Simulation summary

Formula  Symmetry  System  Functional  Remark  Result  expt.
aluminum silver fluoride AlAgF6  R-3  -2% uniaxial deformation along [0001]  r2SCAN meta-GGA  -  cell length a 4.946 Å; lattice parameter c 13.26 Å; ρ_calc 4.412 g cm⁻³; ⟨dNN⟩ 1.840 Å; shortest F–neighbor distance in the first coordination shell 1.805 Å; longest F–neighbour distance in the first coordination sphere 1.805 Å  -
BaAlBO3F2  P63/m  -  r2SCAN meta-GGA  -  electron effective mass m* 0.46 m₀  -
CaMgPF  P4/nmm  -  HSE06 hybrid DFT  -  computed band-gap energy 2.32 eV  -
MgCu5S3Te3  P3m1  -  MACE-MPA-0 (machine-learned potential)  -  lowest zone-center optical phonon frequency (negative if imaginary) 17.83 cm-1  -
Ca2Co3Zn intermetallic  R-3m  at the lattice parameters of Ca2Rh3Zn  r2SCAN meta-GGA  -  DOS near EF (about ±0.2 eV) 0.522 states/eV per atom; spin polarization P close to the Fermi level -25.35 %; max. atomic spin moment ms 1.615 μB  -
PdNiIn2Bi intermetallic  P3m1  +2.25% (10-10) biaxial strain  r2SCAN meta-GGA  doubtful  strain-induced change in total energy 4.619 meV per atom  -
hexagonal close-packed La  -  -  SevenNet-l3i5 (machine-learned potential)  -  GH 5.63 GPa; polycrystalline Young's modulus (Hill) 15.85 GPa; elastic stiffness c11 36.64 GPa; elastic stiffness c12 22.59 GPa; elastic stiffness c13 24.90 GPa; elastic stiffness c33 38.51 GPa  La (dhcp, P63/mmc): shear modulus = 14.9 GPa, Young's modulus = 38 GPa
K5AgO2Se  P4/mmm  -  HISS  -  atomic volume 28.3 Å3/atom  -